Computed values

a-SiO2 with OH coverage of 4.1 nm⁻², Nb atom (in Cl3Nb; bonded to 3 Cl, and to 2 O of the surface) of the adsorbed product of the step O-H* + O-NbCl4* → (O)2NbCl3* + HCl (earlier: NbCl5 binds at O-H and loses Cl as HCl), coverage 0.69 per nm² | r2SCAN ΔSCF on r2SCAN+rVV10 geometries (remark: its lab check passed, but had no case like this; one small patch, and a learned potential made the glass; the surface is metastable, as it has a lower form; its calibration, in a metal, may not carry over; the product may have lower forms; less sure, as electrons probably drifted into a level that the hole pulls down; less sure for a transition metal in a compound) | Nb 3d5/2 core-level binding energy (CLBE, from the surface's pre-adsorption vacuum level, aligned to one measured peak): 214.13 eV